HSE06 hybrid DFT run on InGa3AlSb5 [Cm], (010) surface, 6.6 Å film finished: surface energy = 0.55 J/m²
SCAN+rVV10 run on Mg₂HgS₃ [Fdd2], (010) face, 18.2 Å film finished: ionization potential = 6.51 eV
GAM run on L12 AuCu3 [Pm-3m], Sb substituting for Cu, 1 in 24 finished: density of states within about 0.4 eV of the Fermi level = 0.294 states/eV per atom
GGA-PBEsol run on SrRuPb₂O₆ [P2₁/c] finished: net magnetic moment = 0.17 μB per atom
HSE06 hybrid DFT run on Ga₃AlPAs₃ [P3m1], (11-20) face, 9.9 Å film finished: mean distance to the nearest neighbour = 2.399 Å, distance between the film's outermost nuclei = 8.430 Å, shortest distance between two atoms = 2.296 Å
r2SCAN meta-GGA run on Ga₄AlAs₅ [Cm], neutral vacancy on the As sublattice (V_As) (site 3 of 5), 30-atom cell, from the pure elements finished: formation energy = 3.92 eV
r2SCAN meta-GGA run on Cs₂LuAgCl₆ [Fm-3m], neutral Ag-on-Cs antisite (Ag_Cs), 40-atom cell, from the pure elements finished: formation energy = 4.44 eV
GGA-PBEsol run on RhAl₃ [P4₂/mnm], Fe incorporated on the Rh sublattice (Fe_Rh), 1 in 8 finished: substitution energy = 1.01 eV
r2SCAN meta-GGA run on orthorhombic LaGaO₃ [Pnma], Cd incorporated on the Ga sublattice (Cd_Ga), 1 in 8 finished: lattice constant a = 5.573 Å, lattice constant b = 7.857 Å, lattice constant c = 5.571 Å, mean distance from the doped site to its 6 nearest neighbours = 2.165 Å, change in volume per atom = 3.146 %
r2SCAN meta-GGA run on Ag₅In [R3m] (remark: doubtful) finished: density of states within about 0.4 eV of the Fermi level = 0.237 states/eV per atom
r2SCAN+D3(BJ) run on Ga₅N₂As₂Sb [R3m], (11-20) face, 3.7 Å film finished: electron affinity = 3.56 eV
HSE06 hybrid DFT run on Ti₂B₃ [C2/c], Al incorporated on the B sublattice (Al_B) (site 3 of 3), 1 in 30 finished: density of states within about 0.4 eV of the Fermi level = 0.219 states/eV per atom
r2SCAN+D3(BJ)-ATM run on ScSeCl, sheet finished: electron affinity = 4.56 eV
GGA-PBEsol run on Ti₂Au₃ [P4/nmm] finished: lowest optical phonon at the zone centre (negative if imaginary) = 50.99 cm⁻¹
HSE06 hybrid DFT run on Ag2CdGeSeTe3 [Cm], (010) surface, 8.8 Å film finished: theoretical band gap = 1.36 eV
r2SCAN+rVV10 run on MoCoNi₂Si₅ [Imm2], (010) face, 3.8 Å film finished: density of states within about 0.2 eV of the Fermi level = 0.696 states/eV per atom
HSE06 hybrid DFT run on GaAl₃Sb₄ [Pm], Si incorporated on the Ga sublattice (Si_Ga), 1 in 4 (remark: doubtful: it includes the strain energy of another functional's geometry) finished: substitution energy = 1.78 eV
r2SCAN+SOC run on La₂Ni₃PtGe₄ [C222], Si incorporated on the Ge sublattice (Si_Ge) (site 1 of 3), 1 in 12 finished: density of states within about 0.4 eV of the Fermi level = 0.570 states/eV per atom
GGA-PBEsol run on Y₆CuBi₂ [P31m], neutral Cu-on-Y antisite (Cu_Y) (14-fold site), 27-atom cell, from the pure elements finished: formation energy = 0.87 eV
HSE06 hybrid DFT run on Al4PAsSb2 [Pmm2], Se substituting for P, 1 in 4 finished: theoretical widest gap near the Fermi level = 1.122 eV, theoretical gap between filled and empty levels = 0.000 eV
GGA-PBEsol run on BaCaZn [P4/mmm] finished: density of states within about 0.2 eV of the Fermi level = 0.869 states/eV per atom
DFT-LDA run on VS [P-6m2] finished: density of states within about 0.4 eV of the Fermi level = 0.714 states/eV per atom
r2SCAN meta-GGA run on LiZrRhSn [F-43m], neutral vacancy on the Rh sublattice (V_Rh), 32-atom cell, from the pure elements finished: formation energy = 3.84 eV
r2SCAN meta-GGA run on FeCoPd₂ [I4/mmm], (100) face, 3.7 Å film (remark: doubtful: it includes the strain energy of another functional's geometry) finished: surface energy = 1.93 J/m²